DFT results

[r2SCAN] CaPbCdHfO6 (R3): shear modulus = 51 GPa, E-modulus = 135 GPa
[r2SCAN] Ni3Cr2Te4 (P42/m): enthalpy of formation = -0.2 eV/atom
[r2SCAN+rVV10] CdSnF6 (R-3): mass per unit volume = 5.06 g/cc, E_compound − E_competing phases = -58 meV atom⁻¹, atomisation energy per atom = 3.94 eV/atom
[r2SCAN] Zr32BC24N7 (P4/mmm): shear modulus = 180 GPa, E-modulus = 431 GPa
[RPBE] (001) CaMnSi surface (P4/nmm): DFT-RPBE adsorption energy E_ads of N = -0.06 eV
[r2SCAN] RhPt6Ge (Fm-3m): mass per unit volume = 18.58 g/cc, atomisation energy per atom = 5.55 eV/atom, electronic DOS g(EF) = 1.064 per eV per atom
[r2SCAN+rVV10] LiInHfS4 (P4122): cell volume per atom = 21 Å^3/atom
[r2SCAN+rVV10] SnSe (Cmcm): mass per unit volume = 6.02 g/cc, E_compound − E_competing phases = 37 meV atom⁻¹, atomisation energy per atom = 3.53 eV/atom; vs lab value: SnSe (Pnma): cohesive energy 619 kJ/mol (heats of formation); SnSe (orthorhombic distorted rock salt, Pnma): density 6.18 g/cm³ (300 K)